Computed values

Crystal; Space group; Method; Surface energy per unit area [J/m2]
Ti₂TaGa₂C₂(011̄2) slab; P3̄m1, no. 164; DFT-r2SCAN; 1.59